First-principles data

| Crystal | Symmetry | System | Method | Remark | Result |
|---|---|---|---|---|---|
| C54 TiSi2 | Fddd | Sb substituting for Ti, 1 in 12 | GGA-PBEsol | - | substitution energy 5.19 eV |
| TiSi3O8 | Immm, #71 | - | MACE-MPA-0 (machine-learned potential) | - | Θ_D (elastic) 1039 K |
| Ti2Co2Pd(101) surface | P4/mbm, #127 | d_slab = 6.6 Å | r²SCAN | - | mean nearest-neighbor separation 2.366 Å; extent of the slab's atomic coordinates along the surface normal 5.982 Å; smallest interatomic separation 2.250 Å |
| Ca4RhAg3(10-10) surface | R-3m, #166 | d_slab = 4.4 Å | HSE06 | doubtful | density of states N(E) averaged over approximately E_F ± 0.2 eV 0.475 states/eV per atom |
| TcPtO4 | P21/c | - | AM05 | doubtful: it includes the strain energy of another functional's geometry | formation energy -1.01 eV atom⁻¹ |
| Ti3Pt5Ag4 | Cm, #8 | - | r2SCAN-L | - | density of states N(E) averaged over approximately E_F ± 0.4 eV 0.776 states/eV per atom |
| Nb | - | (111) slab, thickness ≈ 11 Å, Ti substituted for the outermost Nb | r²SCAN | - | work function 3.79 eV |
| GaAl2AsSb2(100) surface | I-4m2, #119 | d_slab = 10.6 Å | HSE06 | - | mean nearest-neighbor separation 2.551 Å; extent of the slab's atomic coordinates along the surface normal 9.130 Å; smallest interatomic separation 2.432 Å |
| V4Pd(010) surface | Fmmm, #69 | d_slab = 4.2 Å | r²SCAN | - | work function 4.70 eV |
| LaIrAl2 | R3m | - | r²SCAN | - | average volume per atom 22.0 Å³ per atom |
| L21 HfAu2In | - | magnesium replacing indium (Mg_In), 1-in-8 replacement | rev-vdW-DF2 | doubtful: it includes the strain energy of another functional's geometry | substitution energy -1.00 eV |
| B2 RhZn | - | - | r²SCAN | - | density of states N(E) averaged over approximately E_F ± 0.2 eV 0.579 states/eV per atom; mean Fermi velocity ⟨v_F⟩ 6.074 10⁵ m/s |
| BaNiGe | Cmce | (001) surface, 15.4 Å film | optPBE-vdW | - | work function 3.99 eV |
| RbSbTe2 | R3m | (11-20) surface, 8.9 Å film | GGA-PBEsol | - | mean nearest-neighbor separation 2.998 Å; extent of the slab's atomic coordinates along the surface normal 7.304 Å; smallest interatomic separation 2.794 Å |
| ScNb2Si2 | P4/mbm, #127 | - | LDA | - | density of states N(E) averaged over approximately E_F ± 0.2 eV 0.476 states/eV per atom |
| BaPt2In | R-3m, #166 | - | GGA-PBEsol | - | density of states N(E) averaged over approximately E_F ± 0.2 eV 0.415 states/eV per atom; mean Fermi velocity ⟨v_F⟩ 5.533 10⁵ m/s; Voigt–Reuss–Hill shear modulus 27.43 GPa; VRH-averaged elastic modulus E 71.79 GPa; elastic modulus C11 140.9 GPa; elastic modulus C12 67.74 GPa |
| ScTa4Fe5 | P4/mmm | - | PET-OMat-S (machine-learned potential) | - | frequency of the lowest Γ-point optical mode (negative values denote imaginary frequencies) 45.73 cm-1 |
| Cs2In3 | I4/mmm | - | GGA-PBEsol | - | elastic modulus C44 9.12 GPa; Voigt-Reuss-Hill Poisson ratio ν_VRH 0.253; aggregate compressional wave velocity V_P 2.530 km s⁻¹; transverse elastic wave velocity in the polycrystal 1.454 km s⁻¹; Θ_D (elastic) 141.7 K |
| YAsS4 | P-1 | sheet, 2 layers | rev-vdW-DF2 | - | computed E_g 1.24 eV |
| Ca2LaAg2Ge2 | R-3m | (11-20) surface, 9.1 Å film | HSE06 | doubtful: it includes the strain energy of another functional's geometry | γ_surf 0.88 J/m2 |
| BaY2O4 | Fd-3m | neutral O vacancy, 28-atom cell, from the pure elements | SevenNet-l3i5 (machine-learned potential) | - | defect formation enthalpy ΔH_f 6.73 eV |
| FeIr7 | I4/mmm, #139 | cobalt replacing iron (Co_Fe), 1-in-4 replacement | r²SCAN | doubtful: it includes the strain energy of another functional's geometry | substitution energy 0.53 eV |
| CdIn2SeTe3 | P1, #1 | neutral tellurium antisite on the cadmium site (Te_Cd), 35-atom simulation cell, with respect to the elemental phases | r²SCAN | - | defect formation enthalpy ΔH_f 2.44 eV |
| Cu4Hg2SnGeS8 | Amm2 | - | r2SCAN+D3(BJ) | - | computed E_g 0.15 eV |
| Mg2NiAg | P4/mmm, #123 | - | GGA-PBEsol | - | average volume per atom 15.7 Å³ per atom |
| ZrNiCuSi2 | I-4m2, #119 | niobium replacing zirconium (Nb_Zr), 1-in-5 replacement | OFR2 | doubtful: it includes the strain energy of another functional's geometry | substitution energy 1.40 eV |
| CoAl6Si2 | P31m, #157 | neutral silicon vacancy (V_Si), 27-site supercell | r²SCAN | - | average outward displacement of the defect's nearest neighbors -0.043 Å; largest displacement magnitude among host-lattice atoms 0.152 Å |
| Hf5C4N | C2/m, #12 | - | HSE06 | doubtful: it includes the strain energy of another functional's geometry | formation energy -1.26 eV atom⁻¹ |
| RhPd3Te6 | R3, #146 | bromine replacing tellurium (Br_Te) (site 2 of 2), 1-in-18 replacement | r²SCAN | - | density of states N(E) averaged over approximately E_F ± 0.4 eV 0.531 states/eV per atom |
| Sc4InSe6 | P2_1/m, #11 | zinc replacing indium (Zn_In), 1-in-4 replacement | GGA-PBEsol | doubtful: a label or description may not fit the structure that was computed | substitution energy 0.18 eV |
| AlB2As3 | I-4m2, #119 | - | HSE06 | doubtful: it includes the strain energy of another functional's geometry | formation energy -0.11 eV atom⁻¹ |
| W4Rh5Zn(110) surface | P4/mmm, #123 | d_slab = 5.8 Å | GGA-PBEsol | - | work function 4.77 eV |